compound & system & theory & remark & result \\
\hline
COOH adsorbed on the Ru(0001) surface & - & optB88-vdW//rev-vdW-DF2 & the same calculation in rev-vdW-DF2 missed its lab check & formation energy (against H2O(g), CH4(g) and H2(g)) 0.96 eV \\
Cl_O defect in amorphous InGaZnO4 with a low mass density of 5.24 g cm⁻³ & averaged over sites, Fermi level at EC, chemical potentials from ½Cl2 and ½O2 & r²SCAN & a learned potential made the glass; not checked against measurements; some of its traps are shallow in r2SCAN, and may ionise in a larger cell & formation energy (charge -1) 2.53 eV \\
CHCHCHCC adsorbed on the Mo(111) surface & - & RPBE//rev-vdW-DF2 & the same calculation in rev-vdW-DF2 missed its lab check & formation energy (against CH4(g) and H2(g)) 5.48 eV \\